DFT results

CaRhBi$_2$(100) surface [P4/nmm] (6.8 Å thick) was studied in DFT-PBEsol, where its surface energy γ equals 0.76 J/m^2. Within SevenNet-l3i5 (machine-learned potential), hexagonal diuranium trinitride(10-11) surface (8.3 Å thick) is found to have a surface energy γ of 1.48 J/m^2. Within DFT-HSE06, the (100) surface of Ca2Pt2Sn [Immm] (8.9 Å film) (remark: doubtful: it includes the strain energy of another functional's geometry) is found to have a surface energy γ of 1.00 J/m^2. Within SevenNet-l3i5 (machine-learned potential), Co$_5$BSi$_2$(101) surface [I4/mcm] (9.6 Å thick) is found to have a surface energy γ of 1.82 J/m^2. Within BLYP, HfPdCu(110) surface [I4mm] (7.1 Å thick) (remark: doubtful: it includes the strain energy of another functional's geometry) is found to have a surface energy γ of 1.30 J/m^2. Fe$_3$PtNi$_3$(100) surface [I4mm] (3.8 Å thick) was studied in DFT-PBEsol (remark: doubtful: the cell's symmetry or starting geometry may have kept it from a lower structure), where its surface energy γ equals 2.55 J/m^2. zinc tantalate(001) surface [P4$_2$/mnm] (9.2 Å thick) was studied in OFR2 (remark: doubtful: it includes the strain energy of another functional's geometry), where its surface energy γ equals 1.95 J/m^2. The (100) surface of SrScAs [P4/nmm] (10.6 Å film) was studied in DFT-r2SCAN, where its surface energy γ equals 0.84 J/m^2. Hf$_3$Ni$_2$Zn$_9$(010) surface [Immm] (9.1 Å thick) was studied in DFT-PBEsol, where its surface energy γ equals 1.63 J/m^2. Within r2SCAN+SOC, Ti$_4$AuZnC$_2$(11-20) surface [P-6m2] (6.1 Å thick) (remark: doubtful: it includes the strain energy of another functional's geometry) is found to have a surface energy γ of 2.14 J/m^2. RbCrSe$_2$(11-20) surface [R3m] (3.8 Å thick) was studied in r2SCAN+SOC, where its surface energy γ equals 0.30 J/m^2. Within DFT-PBEsol, Nb$_3$Mo$_2$Ru(010) surface [Cmmm] (6.7 Å thick) is found to have a surface energy γ of 2.82 J/m^2. Within SevenNet-0 (machine-learned potential), the (0001) surface of Pd3NiSb8 [R-3] (7.4 Å film) is found to have a surface energy γ of 0.48 J/m^2. LuAu$_4$(101) surface [I4/m] (10.5 Å thick) was studied in PET-MAD-S 1.6 (machine-learned potential), where its surface energy γ equals 1.28 J/m^2. The (10-10) surface of Ta2Mn3Si [P63/mmc] (4.2 Å film) was studied in DFT-HSE06 (remark: doubtful: it includes the strain energy of another functional's geometry), where its surface energy γ equals 2.58 J/m^2. Within HISS, La$_4$HfAs$_5$(100) surface [I4] (14.1 Å thick) (remark: doubtful: it includes the strain energy of another functional's geometry) is found to have a surface energy γ of 0.94 J/m^2. Within DFT-r2SCAN, Rh$_2$Pd(100) surface [I4/mmm] (5.4 Å thick) is found to have a surface energy γ of 2.36 J/m^2. elemental iron(0001) surface [R-3m] (19.3 Å thick) was studied in DFT-r2SCAN, where its surface energy γ equals 2.95 J/m^2. In the lab, Fe (phase not stated) shows a mean surface energy of 1.95 J/m² (crystal-vapor). IrRhGe$_4$(110) surface [I4$_1$/amd] (4.2 Å thick) was studied in r2SCAN+SOC, where its surface energy γ equals 1.02 J/m^2. The (10-11) surface of La2Pd6Zn [P-3m1] (7.6 Å film) was studied in DFT-HSE06 (remark: doubtful: it includes the strain energy of another functional's geometry), where its surface energy γ equals 1.21 J/m^2. The (110) surface of TiSe [Pnma] (6.0 Å film) was studied in DFT-r2SCAN, where its surface energy γ equals 1.11 J/m^2. SrMgSi(100) surface [Pnma] (11.6 Å thick) was studied in CHGNet 0.3.0+D3(BJ) (machine-learned potential), where its surface energy γ equals 0.83 J/m^2. Within DFT-r2SCAN, the (100) surface of CdHgSSe [Pmn21] (10.6 Å film) is found to have a surface energy γ of 0.26 J/m^2. Within DFT-PBEsol, the (001) surface of Ag8Al3 [C2/m] (10.1 Å film) is found to have a surface energy γ of 1.30 J/m^2.